## triclinic W₈Nb₈GaInCs₆O₄₈ in P1, triclinic, spin-paired calculation
r2SCAN+U results
ΔE_f: -2.55 eV atom⁻¹

## AgPdF4 in C2/m
DFT (r2SCAN) results
ΔE_f: -1.40 eV atom⁻¹

## rhombohedral Al₄La₇CsSi₄As₂Te₂ in R3̄m, rhombohedral
r2SCAN+rVV10 results
ΔE_f: -1.12 eV atom⁻¹

## tetragonal Ni₉SiTe₂ in P4̄m2, tetragonal
DFT (r2SCAN) results
ΔE_f: -0.17 eV atom⁻¹